DFT results

compound & symmetry & case & functional & remark & result \\
\hline
low-density a-InGaZnO4 (ρ = 4.75 g/cm³) & - & hydroxyl's O at an O vacancy holding two H (charge +2) & r2SCAN ΔSCF & a learned potential made the glass; without the cell's charged background, about 0.2 eV higher per unit of positive charge; some sites include a lasting rearrangement of the glass & mean O 1s binding energy of 8 sites minus that of all O atoms in the defect-free film 2.07 eV; minimum ΔEB(O 1s) over 8 sites, referenced to the mean for O in the defect-free film 1.71 eV; O 1s core-level shift (CLS) from the mean O 1s BE of the defect-free film, maximum across 8 sites 2.51 eV \\
rutile tin dioxide & P42/mnm & Ga atom occupying a Sn lattice site neighboring a vacant O site, charge +1, atom: O with 1 Ga at 1.98 Å and 2 Sn at 2.06 to 2.07 Å, 2.0 Å from the defect & PBEsol ΔSCF on r2SCAN geometries & such values missed their lab check & O 1s core-level shift (CLS) referenced to the ideal bulk crystal 0.05 eV \\
(101) surface of α-cristobalite SiO2 with a single-silanol density of 4.9 nm⁻² & - & O atom (in C9H17N2O3Zr; bonded to 2 O) of the adsorbed product of the step O-Zr(C5H5)(NMe2)2* + O3 → O-Zr(C5H5)(NMe2)(NMeCH2-OOOH)* (earlier: ZrCp(NMe2)3 binds at O-H and loses NMe2 as HNMe2), coverage = 0.61/nm2 & HSE06 ΔSCF on r2SCAN+rVV10 geometries & not checked against measurements; the product may have lower forms; less sure, as electrons probably drifted into a level that the hole pulls down & core-level O 1s binding-energy shift (relative to O bonded to 2 O in gaseous O3) -6.91 eV \\
HfO2/SiO2 on Si(110) & - & O atom (bonded to 2 Si at 1.61 to 1.67 Å with an angle of 141°; 3.3 Å from the defect's centre; 0.6 Å into the amorphous SiO2 from the Si/SiO2 interface at the channel's lower face) at a Si dangling bond (backed by three Si, a centre of the Pb family) (charge -1; 0.6 Å into the Si from the Si/SiO2 interface at the channel's lower face) in a stack & PBEsol ΔSCF on HSE06 geometries & atoms' shifts narrowly missed their lab check; one small model of the interface & O 1s chemical shift relative to the same atom in the absence of the defect -0.39 eV; initial-state contribution to the O 1s core-level shift relative to the same atom without the defect -0.38 eV; final-state (screening) contribution to the O 1s binding energy shift relative to the same atom in the defect-free structure -0.01 eV \\
monoclinic zirconia & - & Ga atom occupying a Zr lattice site, charge -1, atom: O with 1 Ga at 2.11 Å and 3 Zr at 2.14 to 2.29 Å, 2.1 Å from the defect & HSE06 ΔSCF on r2SCAN geometries & such values missed their lab check & O 1s XPS chemical shift vs. the equivalent site in the defect-free crystal -0.50 eV; O 1s BE shift referenced to the mean over O sites in the pristine host -0.25 eV \\
stack of HfO2 (monoclinic, (010) orientation) between TiN(001) electrodes with its oxygen content raised by 3.7 atoms/nm² & - & O atom (bonded to 1 Al at 1.87 Å, 2 Hf at 2.08 to 2.56 Å and 1 Ti at 2.08 Å; bonded to the added Al; 2.0 Å into the monoclinic HfO2(010) from the electrode's outer plane) at Al on N's site (2.4 Å into the monoclinic HfO2(010) from the electrode's outer plane) in a stack & PBEsol ΔSCF on r2SCAN geometries & atoms' shifts narrowly missed their lab check; one small model of the interface; includes a wider rearrangement of the stack; atoms move off their sites & O 1s chemical shift relative to the same atom in the absence of the defect 0.80 eV; initial-state contribution to the O 1s core-level shift relative to the same atom without the defect 0.68 eV; final-state (screening) contribution to the O 1s binding energy shift relative to the same atom in the defect-free structure 0.12 eV \\
monoclinic hafnium oxide & P21/c & Au atom occupying a Hf lattice site, charge +1, atom: O with 1 Au at 1.98 Å and 2 Hf at 2.10 to 2.13 Å, 2.0 Å from the defect & HSE06 ΔSCF on r2SCAN geometries & such values missed their lab check & O 1s XPS chemical shift vs. the equivalent site in the defect-free crystal 1.11 eV; O 1s BE shift referenced to the mean over O sites in the pristine host 0.85 eV \\
In-Ga-Zn oxide (amorphous, 1:3:2 metal atomic ratio) & - & O atom (of a hydroxyl; neighbours Ga at 1.99 Å (which has 5 O), Ga at 2.02 Å (4 O), In at 2.43 Å (5 O); H at 0.971 Å; 0.97 Å from the defect) at an O vacancy holding two H (charge +2; as one H on metal and a hydroxyl; the missing O was bonded to 2 In, 1 Ga and 1 Zn; nearest metals Ga at 1.7 Å, In at 2.2 Å, Zn at 2.6 Å, In at 2.7 Å and Ga at 3.7 Å) & r2SCAN ΔSCF & a learned potential made the glass; without the cell's charged background, about 0.2 eV higher per unit of positive charge & core-electron binding energy shift ΔCEBE of O 1s from the O mean in the defect-free film 2.32 eV \\
m-HfO2(001)/a-SiO2 heterostructure & - & O atom (bonded to 1 Si at 1.63 Å and 2 Hf at 2.02 to 2.35 Å; 3.3 Å from the defect's centre; at the interface) at an O vacancy (charge -1; spin moment 1 μB; 0.2 Å into the monoclinic HfO2 from the interface) in a stack & HSE06 ΔSCF & atoms' shifts narrowly missed their lab check; one small model of the interface; the mean of any spin-split line & EB(O 1s) − mean EB(O 1s, interior of defect-free monoclinic HfO2) -0.02 eV \\
α-alumina & - & Zn atom occupying an Al lattice site neighboring an interstitial H atom, charge 0, atom: O with 1 H at 0.99 Å, 3 Al at 1.88 to 2.11 Å and 1 Zn at 2.40 Å, 1.0 Å from the defect & HSE06 ΔSCF on r2SCAN geometries & such values missed their lab check & O 1s core-level shift (CLS) referenced to the ideal bulk crystal 1.89 eV \\
amorphous In-Ga oxide (In:Ga = 1:5) & - & O atom (neighbours Ga at 1.81 Å (which has 4 O), Ga at 1.92 Å (3 O), In at 2.12 Å (5 O); 2.17 Å from the defect) at an O vacancy (charge 0; the missing O was bonded to 4 Ga; nearest metals Ga at 1.3 Å, Ga at 1.6 Å, Ga at 2.3 Å, Ga at 2.3 Å and Ga at 3.4 Å) & r2SCAN ΔSCF & not checked against measurements; a learned potential made the glass & core-electron binding energy shift ΔCEBE of O 1s from the O mean in the defect-free film -0.02 eV \\
ZnO(11-20) with an amorphous Al2O3 overlayer & - & O atom (bonded to 3 Al at 1.79 to 1.80 Å; 5.2 Å into the amorphous Al2O3 from the interface) in a stack & PBEsol ΔSCF on HSE06 geometries & atoms' shifts narrowly missed their lab check; one small model of the interface; includes this model's interface dipole & O 1s core-level shift with respect to the mean binding energy in the ZnO interior 0.97 eV; O 1s BE shift due to initial-state effects, relative to the average BE inside the ZnO -0.42 eV; ΔBE(O 1s) from final-state screening (vs. ZnO interior average) 1.39 eV \\